First-principles data

With r2SCAN on HSE06 geometries, we obtain for Hf_In–V_In in bixbyite indium oxide (charge -1, spin 1/2, on the In site with 6 O at a mean 2.18 Å and the In site with 6 O at a mean 2.19 Å, about C1 symmetry, nucleus: In with 6 O at 2.12 to 2.22 Å, 2.16 Å from the atom with the most spin) (remark: this charge is never the stable one) a quadrupole coupling eQVzz/h of ¹¹⁵In of -96.3 MHz and a net spin on the atom (in its Voronoi cell) of -0.007 electrons.